DFT results

crystal	functional	remark	result
interface between YRh5 and GaSb(100)	DFT-r2SCAN	-	γ_int -0.87 J/m2
SrPd2(100) on TiSi2(010) (Cmcm)	r2SCAN+rVV10	-	work of separation 2.97 J/m2; minimum distance across the interface d_min 2.37 angstrom; contact potential difference Φ(film) − Φ(substrate) -1.44 eV
film of crystalline Cd on ZrO2	r2SCAN with HSE06 band edges	a learned potential made the glass; doubtful	p-type SBH 4.006 eV
SrN6(011) on PrSF(001)	r2SCAN+rVV10	-	work of separation 0.45 J/m2; minimum distance across the interface d_min 2.62 angstrom; interfacial dipole -0.34 eV